Relaxed structures from a DFT study of these cases:
- an O vacancy with 2 La in place of 2 Hf beside it near the interface of orthorhombic HfO2(100) on amorphous SiO2
- an O vacancy near the interface of orthorhombic HfO2(100) on amorphous SiO2

They can include metastable forms and reference structures, such as a clean host or a free molecule. Learned potentials proposed many of the starting structures, and made any amorphous part.

A periodic cell (Hf48La2O173Si37, charge -1, net moment 1 μB), relaxed in r2SCAN:
260
Lattice="11.2608 0 0 0.0512 11.2991 0 0 0 25.829" pbc="T T T"
O 11.152 10.232 0.02
O 6.698 1.086 0.099
O 2.86 6.022 0.108
O 4.916 7.663 0.219
O 9.266 1.908 0.268
O 0.347 6.781 0.266
O 7.229 8.871 0.268
O 4.864 4.175 0.371
O 2.441 10.938 0.377
Hf 2.383 1.862 0.937
Hf 9.057 4.125 0.936
Hf 1.088 4.981 0.958
Hf 3.532 9.312 1.086
Hf 11.231 8.578 1.168
Hf 5.862 2.813 1.314
Hf 4.592 5.884 1.28
Hf 6.787 10.719 1.251
Hf 10.408 0.629 1.433
Hf 8.181 7.393 1.381
O 8.738 10.731 1.733
O 4.207 1.625 1.758
O 10.847 3.709 1.828
O 6.535 6.212 1.844
O 1.834 8.436 1.858
O 0.925 1.115 2.445
O 7.639 3.343 2.384
O 1.992 3.411 2.403
O 5.284 10.073 2.374
O 9.861 7.927 2.529
O 3.143 5.588 2.611
O 8.834 5.608 2.557
O 4.124 7.897 2.644
O 6.442 1.039 2.691
O 10.975 10.209 2.663
O 0.675 6.145 2.919
O 5.252 4.049 2.979
O 7.457 8.651 2.979
O 2.987 10.697 3.019
O 9.741 1.644 3.098
Hf 4.568 0.545 3.598
Hf 0.234 2.868 3.61
Hf 7.005 5.134 3.629
Hf 2.385 7.33 3.611
Hf 9.215 9.687 3.709
Hf 7.892 1.835 4.006
Hf 3.387 4.089 3.997
Hf 10.231 6.311 4.015
Hf 5.609 8.591 3.961
Hf 1.23 10.869 3.983
O 3.439 1.996 4.425
O 10.262 4.248 4.5
O 5.765 6.522 4.453
O 1.214 8.778 4.485
O 8.036 11.081 4.506
O 0.466 1.326 5.028
O 7.234 3.59 5.024
O 9.5 8.113 5.041
O 5.008 10.349 4.991
O 2.7 5.836 5.083
O 1.631 3.577 5.185
O 8.397 5.847 5.193
O 3.895 8.082 5.241
O 6.12 1.324 5.263
O 10.646 10.378 5.259
O 9.081 2.048 5.748
O 4.622 4.281 5.688
O 0.127 6.545 5.719
O 6.892 8.824 5.672
O 2.402 11.081 5.721
Hf 2.238 1.841 6.278
Hf 9.033 4.11 6.283
Hf 4.513 6.351 6.263
Hf 11.296 8.648 6.274
Hf 6.794 10.891 6.274
Hf 10.28 0.673 6.641
Hf 5.802 2.894 6.633
Hf 8.061 7.458 6.606
Hf 3.571 9.678 6.612
Hf 1.308 5.147 6.652
O 4.078 1.749 7.109
O 6.356 6.282 7.103
O 1.865 8.514 7.109
O 10.85 3.98 7.151
O 8.62 10.798 7.156
O 0.792 1.19 7.64
O 5.342 10.211 7.584
O 7.575 3.469 7.697
O 3.098 5.666 7.655
O 9.844 7.991 7.651
O 8.719 5.716 7.81
O 4.19 7.953 7.839
O 10.999 10.235 7.847
O 6.447 1.188 7.895
O 1.94 3.412 7.867
O 9.669 1.761 8.424
O 5.212 3.979 8.372
O 0.719 6.258 8.351
O 7.481 8.557 8.353
O 2.994 10.782 8.384
Hf 4.665 0.674 8.912
Hf 6.907 5.233 8.896
Hf 2.437 7.434 8.875
Hf 9.213 9.786 8.932
Hf 0.136 2.907 8.965
Hf 10.109 6.464 9.197
Hf 5.626 8.632 9.217
Hf 7.821 1.968 9.347
Hf 3.393 4.041 9.28
Hf 1.154 10.884 9.267
O 5.574 6.514 9.666
O 1.179 8.769 9.664
O 3.46 2.019 9.797
O 10.188 4.383 9.8
O 8.064 11.226 9.876
O 5.122 10.41 10.136
O 0.52 1.323 10.224
O 2.727 5.86 10.237
O 9.541 8.212 10.268
O 7.144 3.797 10.406
O 8.331 6.056 10.406
O 10.642 10.422 10.415
O 1.517 3.714 10.49
O 6.055 1.457 10.564
O 3.834 8.151 10.57
O 6.721 8.732 10.947
O 11.25 6.591 10.986
O 8.937 2.334 11.085
O 4.524 4.225 11.086
O 2.245 10.678 11.24
Hf 4.459 6.357 11.439
Hf 0.102 8.725 11.44
Hf 8.94 4.355 11.477
Hf 6.691 10.768 11.475
Hf 1.249 5.317 11.72
La 2.199 1.685 11.776
Hf 8.188 7.732 11.957
Hf 5.811 2.978 12.117
La 9.753 0.566 12.189
O 6.346 6.325 12.195
O 8.407 10.095 12.248
O 1.746 8.114 12.373
Hf 3.298 9.343 12.355
O 10.871 4.014 12.462
O 4.282 1.505 12.815
O 2.94 5.845 12.848
O 8.726 5.827 13.02
O 10.008 8.037 12.965
O 5.137 10.39 13.003
O 6.7 1.036 13.094
O 11.135 10.207 13.101
O 7.467 3.764 13.214
O 4.577 7.678 13.229
O 1.939 3.473 13.448
Si 6.052 7.133 13.627
Si 5.258 0.547 13.717
O 4.728 3.761 13.693
O 7.217 8.201 13.691
O 0.784 5.645 13.925
Si 0.288 3.858 13.974
Si 7.776 5.104 14.146
Si 10.416 9.133 14.089
O 11.171 2.122 14.218
O 2.681 9.865 14.238
Si 3.323 3.634 14.428
Si 2.314 6.119 14.368
O 6.444 5.924 14.674
O 0.335 8.584 15.026
O 9.227 9.574 15.116
O 2.556 7.435 15.237
O 5.091 0.723 15.344
O 2.973 4.959 15.291
Si 1.905 8.926 15.279
O 3.106 2.336 15.389
O 8.673 4.931 15.503
Si 11.096 1.69 15.797
O 0.357 0.173 15.902
O 9.534 1.678 16.256
Si 4.33 1.826 16.299
O 9.412 7.326 16.456
O 5.224 3.17 16.561
Si 9.167 8.924 16.612
Si 9.404 5.737 16.717
O 0.651 2.703 16.794
O 1.82 9.54 16.811
O 10.869 5.074 16.948
Si 0.525 10.457 17.171
O 7.63 3.016 17.386
O 7.734 9.165 17.383
O 10.392 9.632 17.431
Si 8.89 2.091 17.683
O 3.838 1.363 17.792
Si 6.181 3.541 17.804
Si 11.25 3.768 17.843
O 6.216 5.108 18.226
O 8.752 5.48 18.169
O 0.649 0.139 18.466
O 8.445 0.783 18.506
O 9.991 2.962 18.492
Si 7.079 8.886 18.861
O 5.696 2.658 19.072
O 0.886 4.228 19.101
Si 7.458 5.787 19.058
O 5.465 8.938 19.149
Si 4.347 1.795 19.294
O 7.444 7.374 19.261
O 1.278 6.811 19.558
Si 8.524 0.038 19.935
O 0.793 9.37 19.855
O 7.719 9.974 19.873
Si 0.368 10.908 19.963
O 4.713 0.451 20.086
Si 1.221 5.332 20.224
O 3.392 2.635 20.325
O 10.078 10.98 20.323
O 3.146 8.49 20.432
O 7.569 5.104 20.512
Si 1.574 8.128 20.46
Si 4.736 8.664 20.592
O 2.686 5.062 20.826
O 1.084 0.445 21.09
O 7.999 1.032 21.078
O 5.141 4.377 21.158
O 5.338 7.357 21.333
Si 3.635 3.891 21.367
O 0.232 5.404 21.526
Si 4.716 0.108 21.674
Si 6.62 4.621 21.73
O 5.058 9.831 21.672
O 0.929 7.883 21.93
O 7.218 3.247 22.293
O 3.317 0.416 22.365
Si 7.279 1.648 22.36
Si 1.744 0.664 22.537
O 5.817 0.977 22.47
Si 0.428 6.534 22.705
O 6.506 5.718 22.916
Si 5.502 6.993 22.908
O 3.42 3.671 22.967
O 1.441 2.15 23.102
O 4.08 6.714 23.598
O 10.342 6.661 23.589
O 1.248 10.898 23.637
O 8.123 1.361 23.721
O 1.622 6.229 23.735
O 6.196 8.208 23.744
Si 2.548 2.872 24.096
Si 2.798 6.97 24.599
O 3.336 1.761 24.938
O 2.633 8.495 25.104
Si 7.908 1.916 25.212
Si 10.142 6.42 25.208
Si 5.856 8.694 25.233
Si 1.138 11.076 25.228
O 1.879 3.599 25.445
O 10.634 4.782 25.493
O 7.417 3.419 25.555
O 5.178 10.119 25.59
O 0.578 1.248 25.736
O 8.589 5.889 25.775
O 9.639 7.971 25.784

A periodic cell (Hf48La2O173Si37, charge +1, net moment 1 μB), relaxed in HSE06:
260
Lattice="11.2608 0 0 0.0512 11.2991 0 0 0 25.829" pbc="T T T"
O 11.157 10.242 0.045
O 6.722 1.104 0.124
O 2.864 6.024 0.129
O 4.935 7.672 0.218
O 9.283 1.942 0.308
O 0.342 6.782 0.292
O 7.244 8.874 0.261
O 4.881 4.18 0.394
O 2.444 10.935 0.377
Hf 2.4 1.856 0.933
Hf 9.075 4.141 0.946
Hf 1.092 4.975 0.927
Hf 3.55 9.307 1.049
Hf 11.247 8.583 1.175
Hf 6.806 10.716 1.237
Hf 5.888 2.823 1.325
Hf 4.613 5.896 1.267
Hf 10.427 0.631 1.43
Hf 8.194 7.407 1.385
O 8.756 10.742 1.746
O 4.229 1.642 1.762
O 10.861 3.754 1.855
O 6.546 6.229 1.867
O 1.852 8.462 1.873
O 0.938 1.133 2.45
O 2.013 3.432 2.399
O 7.664 3.364 2.408
O 5.305 10.1 2.371
O 9.875 7.941 2.541
O 3.195 5.614 2.632
O 8.847 5.631 2.579
O 4.146 7.925 2.636
O 6.473 1.052 2.697
O 10.996 10.219 2.671
O 0.71 6.181 2.946
O 5.286 4.052 3.001
O 7.475 8.683 2.974
O 3.011 10.732 3.025
O 9.775 1.661 3.109
Hf 4.591 0.556 3.572
Hf 0.261 2.882 3.594
Hf 7.024 5.146 3.624
Hf 2.403 7.345 3.587
Hf 9.234 9.699 3.69
Hf 5.627 8.609 3.936
Hf 7.928 1.849 3.993
Hf 3.414 4.105 3.979
Hf 10.256 6.327 4.009
Hf 1.258 10.881 3.968
O 3.467 2.015 4.42
O 10.304 4.271 4.524
O 5.801 6.551 4.47
O 1.249 8.799 4.501
O 8.083 11.103 4.519
O 0.511 1.338 5.032
O 7.284 3.606 5.037
O 9.538 8.131 5.045
O 5.046 10.367 4.989
O 2.738 5.858 5.095
O 1.657 3.601 5.17
O 8.427 5.863 5.207
O 3.934 8.102 5.24
O 6.176 1.341 5.261
O 10.671 10.398 5.256
O 4.661 4.305 5.685
O 0.15 6.569 5.74
O 6.936 8.851 5.658
O 2.434 11.092 5.718
O 9.129 2.07 5.764
Hf 2.291 1.852 6.225
Hf 4.553 6.372 6.234
Hf 0.067 8.668 6.25
Hf 6.838 10.896 6.235
Hf 9.081 4.124 6.264
Hf 10.324 0.675 6.612
Hf 5.865 2.918 6.587
Hf 1.353 5.176 6.621
Hf 8.085 7.478 6.581
Hf 3.612 9.687 6.581
O 4.149 1.751 7.048
O 6.393 6.306 7.108
O 1.904 8.537 7.109
O 10.893 4.017 7.186
O 8.64 10.848 7.179
O 0.828 1.221 7.634
O 9.863 8.022 7.645
O 5.38 10.238 7.583
O 7.631 3.484 7.701
O 3.134 5.714 7.661
O 2.034 3.431 7.791
O 8.761 5.73 7.822
O 11.014 10.258 7.832
O 6.511 1.212 7.893
O 4.239 8.002 7.856
O 5.287 4.038 8.331
O 7.487 8.571 8.345
O 0.767 6.268 8.384
O 3.023 10.811 8.37
O 9.735 1.788 8.476
Hf 4.715 0.663 8.785
Hf 6.928 5.268 8.846
Hf 0.249 2.903 8.881
Hf 2.469 7.505 8.853
Hf 9.21 9.797 8.909
Hf 3.473 4.116 9.187
Hf 10.142 6.533 9.155
Hf 1.178 10.878 9.248
Hf 7.888 1.956 9.313
Hf 5.652 8.68 9.267
O 1.151 8.781 9.632
O 3.636 2.093 9.668
O 5.618 6.573 9.707
O 10.429 4.434 9.944
O 8.053 11.197 9.931
O 0.632 1.366 10.249
O 2.746 5.903 10.22
O 9.506 8.241 10.241
O 5.104 10.491 10.17
O 1.664 3.656 10.341
O 7.23 3.803 10.36
O 8.391 6.01 10.369
O 10.643 10.468 10.394
O 6.104 1.516 10.571
O 3.882 8.21 10.606
O 11.193 6.692 10.999
O 6.849 8.853 10.971
O 4.572 4.285 11.075
O 8.925 2.311 11.152
O 2.109 10.691 11.211
Hf 8.997 4.324 11.442
Hf 1.133 5.248 11.387
Hf 4.421 6.4 11.427
Hf 0.111 8.783 11.443
Hf 6.588 10.893 11.523
La 2.586 1.667 11.605
Hf 8.155 7.567 11.849
La 10.331 0.81 12.048
Hf 5.963 3.017 11.998
O 6.355 6.253 12.146
O 1.748 8.233 12.329
O 8.486 10.718 12.263
O 10.956 3.98 12.503
Hf 3.244 9.493 12.502
O 2.386 5.722 12.892
O 9.857 8.162 12.861
O 6.101 1.11 13.033
O 8.784 5.744 12.984
O 5.382 10.092 13.118
O 3.495 0.349 13.225
O 7.488 3.716 13.215
O 11.066 10.237 13.165
O 4.409 3.003 13.345
O 4.516 7.404 13.286
O 1.862 3.076 13.511
Si 6.062 7.027 13.604
O 7.234 8.093 13.601
Si 4.978 0.221 13.862
Si 0.38 3.663 13.934
Si 7.846 5.048 14.144
Si 10.323 9.127 14.087
Si 3.266 3.244 14.422
O 2.728 9.477 14.434
O 10.897 2.361 14.542
Si 2.179 5.767 14.53
O 6.482 5.813 14.631
O 0.691 5.033 14.707
O 0.224 8.419 14.933
O 3.267 4.704 15.086
O 9.135 9.531 15.113
O 2.306 7.076 15.416
Si 1.778 8.62 15.371
O 5.026 0.499 15.477
O 3.026 2.108 15.534
O 8.768 4.895 15.465
O 0.342 0.179 15.935
Si 10.989 1.659 16.043
Si 4.282 1.618 16.422
O 9.454 1.517 16.487
O 5.159 2.991 16.547
O 9.352 7.305 16.476
Si 9.069 8.899 16.624
Si 9.354 5.723 16.759
O 1.635 9.343 16.838
O 0.541 2.69 16.987
O 10.776 5.054 17.129
Si 0.453 10.395 17.178
O 7.551 3.009 17.374
O 7.642 9.132 17.391
O 10.282 9.645 17.409
Si 8.743 2.061 17.833
Si 6.079 3.483 17.785
O 3.815 1.213 17.92
Si 11.113 3.749 18.028
O 8.567 5.453 18.118
O 6.056 5.056 18.17
O 0.643 0.06 18.465
O 9.837 2.945 18.636
O 8.199 0.803 18.654
Si 6.999 8.857 18.881
Si 7.286 5.739 19.019
O 5.627 2.644 19.08
O 7.256 7.317 19.225
O 5.402 9.008 19.203
O 0.774 4.181 19.256
Si 4.327 1.746 19.387
O 1.242 6.786 19.609
O 0.662 9.314 19.88
O 7.754 9.849 19.906
Si 0.324 10.872 19.97
Si 8.494 11.271 20.014
O 4.791 0.474 20.229
Si 1.175 5.326 20.307
O 10.042 11.052 20.289
O 3.332 2.592 20.361
O 3.079 8.542 20.428
O 7.46 5.039 20.454
Si 1.523 8.123 20.482
Si 4.667 8.689 20.633
O 2.65 5.038 20.855
O 1.07 0.382 21.093
O 7.914 0.864 21.22
O 5.084 4.323 21.184
O 5.255 7.358 21.341
Si 3.579 3.856 21.387
O 0.202 5.415 21.608
Si 6.57 4.569 21.716
Si 4.705 0.095 21.801
O 4.988 9.81 21.761
O 0.928 7.893 21.971
O 7.178 3.194 22.271
O 3.28 0.429 22.411
Si 7.237 1.604 22.445
Si 1.703 0.637 22.543
O 5.786 0.933 22.656
Si 0.414 6.562 22.752
O 6.485 5.696 22.876
Si 5.487 6.973 22.898
O 3.359 3.65 22.983
O 1.383 2.117 23.115
O 4.087 6.694 23.632
O 10.328 6.7 23.626
O 1.218 10.874 23.65
O 6.209 8.174 23.739
O 8.153 1.391 23.768
O 1.608 6.248 23.779
Si 2.495 2.843 24.091
Si 2.807 6.965 24.613
O 3.302 1.75 24.939
O 2.651 8.489 25.125
Si 7.931 1.938 25.247
Si 10.142 6.435 25.229
Si 5.878 8.687 25.214
Si 1.138 11.077 25.232
O 1.858 3.584 25.447
O 10.633 4.794 25.499
O 7.429 3.435 25.593
O 5.205 10.113 25.581
O 0.583 1.244 25.751
O 8.6 5.904 25.802
O 9.648 7.984 25.812

A periodic cell (Hf48La2O173Si37), relaxed in HSE06:
260
Lattice="11.2608 0 0 0.0512 11.2991 0 0 0 25.829" pbc="T T T"
O 11.161 10.255 0.026
O 6.722 1.123 0.107
O 2.869 6.04 0.118
O 4.937 7.686 0.21
O 7.247 8.893 0.245
O 9.285 1.963 0.291
O 0.351 6.806 0.276
O 4.885 4.204 0.368
O 2.445 10.953 0.362
Hf 2.395 1.876 0.927
Hf 9.076 4.164 0.938
Hf 1.097 5.002 0.933
Hf 3.554 9.333 1.053
Hf 11.251 8.603 1.169
Hf 6.809 10.736 1.227
Hf 5.885 2.848 1.31
Hf 4.617 5.909 1.267
Hf 10.427 0.651 1.417
Hf 8.195 7.428 1.377
O 4.227 1.667 1.744
O 8.758 10.763 1.723
O 10.863 3.772 1.839
O 6.551 6.25 1.851
O 1.857 8.48 1.858
O 0.94 1.152 2.43
O 2.01 3.45 2.386
O 7.661 3.386 2.388
O 5.305 10.116 2.356
O 9.876 7.962 2.529
O 3.18 5.63 2.615
O 8.849 5.652 2.563
O 4.146 7.941 2.628
O 6.468 1.074 2.673
O 10.996 10.24 2.652
O 0.706 6.201 2.922
O 5.28 4.09 2.97
O 7.475 8.706 2.954
O 3.014 10.751 3
O 9.774 1.683 3.085
Hf 4.596 0.58 3.564
Hf 0.26 2.902 3.587
Hf 7.027 5.17 3.617
Hf 2.406 7.365 3.586
Hf 9.237 9.72 3.683
Hf 5.63 8.631 3.932
Hf 7.925 1.872 3.978
Hf 3.412 4.129 3.975
Hf 10.258 6.349 4.003
Hf 1.262 10.9 3.957
O 3.473 2.039 4.402
O 10.305 4.293 4.503
O 5.802 6.573 4.452
O 1.25 8.82 4.479
O 8.074 11.126 4.485
O 0.512 1.357 5.007
O 7.277 3.627 5.014
O 9.537 8.152 5.029
O 5.045 10.389 4.973
O 2.737 5.88 5.082
O 6.166 1.365 5.231
O 1.66 3.62 5.159
O 8.431 5.883 5.191
O 3.936 8.124 5.23
O 10.678 10.416 5.228
O 6.935 8.873 5.638
O 9.128 2.093 5.727
O 4.659 4.33 5.665
O 0.159 6.591 5.718
O 2.441 11.114 5.695
Hf 2.294 1.872 6.224
Hf 4.552 6.396 6.233
Hf 0.067 8.693 6.244
Hf 6.838 10.926 6.224
Hf 9.079 4.144 6.257
Hf 10.324 0.699 6.593
Hf 5.855 2.935 6.58
Hf 1.35 5.195 6.623
Hf 8.083 7.503 6.577
Hf 3.616 9.715 6.582
O 4.138 1.784 7.051
O 6.394 6.322 7.086
O 1.91 8.561 7.089
O 8.651 10.853 7.117
O 10.894 4.041 7.164
O 0.835 1.236 7.604
O 3.137 5.733 7.649
O 9.868 8.035 7.617
O 5.388 10.262 7.57
O 7.625 3.508 7.673
O 6.495 1.242 7.847
O 2.025 3.448 7.793
O 8.761 5.75 7.807
O 4.249 8.028 7.846
O 11.012 10.28 7.807
O 5.28 4.062 8.316
O 7.49 8.588 8.322
O 9.741 1.811 8.402
O 0.773 6.297 8.361
O 3.03 10.835 8.358
Hf 4.735 0.672 8.815
Hf 6.93 5.286 8.837
Hf 2.478 7.526 8.842
Hf 0.239 2.904 8.883
Hf 9.201 9.833 8.901
Hf 10.146 6.564 9.14
Hf 3.471 4.115 9.194
Hf 1.168 10.893 9.237
Hf 7.894 1.956 9.283
Hf 5.664 8.732 9.271
O 1.146 8.789 9.602
O 3.659 2.105 9.71
O 5.637 6.607 9.692
O 8.043 11.237 9.801
O 10.451 4.477 9.917
O 0.62 1.365 10.208
O 2.745 5.923 10.209
O 9.508 8.261 10.218
O 5.146 10.517 10.166
O 1.662 3.666 10.343
O 8.399 6.034 10.347
O 7.219 3.838 10.351
O 10.636 10.473 10.383
O 6.162 1.541 10.559
O 3.898 8.236 10.581
O 8.995 2.368 11.034
O 11.183 6.713 10.985
O 6.896 8.878 10.966
O 4.572 4.326 11.05
O 2.124 10.68 11.169
Hf 9.002 4.345 11.402
Hf 1.124 5.271 11.373
Hf 4.439 6.421 11.393
Hf 0.126 8.799 11.427
La 2.499 1.656 11.611
Hf 6.736 10.91 11.576
Hf 8.164 7.577 11.845
Hf 5.942 3.028 11.974
La 10.116 0.735 12.133
O 6.367 6.254 12.124
O 1.778 8.221 12.277
O 10.946 4.027 12.498
Hf 3.256 9.508 12.47
O 8.417 10.86 12.506
O 9.858 8.177 12.843
O 2.33 5.716 12.914
O 6.025 1.161 13.012
O 8.785 5.746 12.972
O 5.366 10.107 13.096
O 11.14 10.203 13.149
O 3.449 0.349 13.225
O 7.502 3.7 13.186
O 4.368 3.053 13.314
O 4.519 7.381 13.271
O 1.826 3.076 13.525
Si 6.065 7.008 13.589
O 7.233 8.073 13.607
Si 4.946 0.229 13.829
Si 0.351 3.682 13.928
Si 7.851 5.032 14.116
Si 10.328 9.14 14.066
Si 3.241 3.258 14.408
O 2.727 9.456 14.408
O 10.852 2.388 14.543
Si 2.144 5.764 14.546
O 6.478 5.781 14.607
O 0.66 5.029 14.742
O 0.214 8.408 14.928
O 3.236 4.706 15.102
O 9.154 9.535 15.112
Si 1.77 8.619 15.35
O 8.77 4.892 15.448
O 2.289 7.074 15.432
O 5.007 0.498 15.455
O 3.017 2.119 15.524
O 0.325 0.195 15.919
Si 10.968 1.673 16.03
Si 4.275 1.619 16.396
O 9.44 1.516 16.495
O 5.157 2.99 16.533
O 9.349 7.306 16.477
Si 9.08 8.903 16.611
Si 9.344 5.722 16.741
O 1.634 9.363 16.813
O 0.523 2.692 16.987
O 10.762 5.061 17.142
Si 0.451 10.408 17.156
O 7.543 3.018 17.374
O 7.651 9.141 17.384
O 10.287 9.65 17.411
Si 8.731 2.066 17.835
Si 6.067 3.489 17.77
O 3.81 1.22 17.903
Si 11.099 3.752 18.028
O 8.544 5.451 18.094
O 6.035 5.062 18.16
O 0.646 0.072 18.447
O 9.825 2.948 18.642
O 8.18 0.813 18.659
Si 7.002 8.863 18.866
Si 7.271 5.744 19
O 5.618 2.655 19.071
O 7.247 7.321 19.211
O 5.405 9.02 19.192
O 0.763 4.182 19.257
Si 4.318 1.753 19.369
O 1.234 6.793 19.598
O 0.679 9.331 19.868
O 7.754 9.848 19.902
Si 0.328 10.885 19.95
Si 8.493 11.271 20.007
O 4.784 0.482 20.213
O 3.327 2.6 20.348
Si 1.168 5.333 20.298
O 10.043 11.051 20.268
O 7.452 5.047 20.437
O 3.085 8.534 20.415
Si 1.526 8.13 20.468
Si 4.672 8.697 20.622
O 2.647 5.048 20.838
O 1.062 0.402 21.079
O 7.923 0.856 21.224
O 5.078 4.335 21.174
O 5.267 7.371 21.333
Si 3.573 3.865 21.375
O 0.203 5.427 21.604
Si 6.566 4.578 21.701
O 4.98 9.822 21.748
Si 4.699 0.107 21.785
O 0.925 7.907 21.956
O 7.174 3.199 22.246
O 3.274 0.446 22.392
Si 7.236 1.611 22.435
Si 1.697 0.657 22.529
O 5.782 0.943 22.639
Si 0.419 6.578 22.745
O 6.488 5.704 22.862
Si 5.493 6.984 22.892
O 3.352 3.663 22.969
O 1.376 2.138 23.099
O 4.092 6.705 23.619
O 10.332 6.72 23.616
O 1.216 10.892 23.635
O 6.211 8.184 23.731
O 8.151 1.409 23.758
O 1.617 6.269 23.765
Si 2.487 2.861 24.085
Si 2.814 6.984 24.608
O 3.293 1.764 24.923
O 2.661 8.509 25.109
Si 7.931 1.959 25.237
Si 10.147 6.456 25.222
Si 5.878 8.702 25.208
Si 1.14 11.093 25.219
O 1.857 3.604 25.439
O 10.638 4.818 25.491
O 7.431 3.457 25.575
O 5.206 10.13 25.567
O 0.582 1.261 25.732
O 8.602 5.925 25.787
O 9.652 8.003 25.801
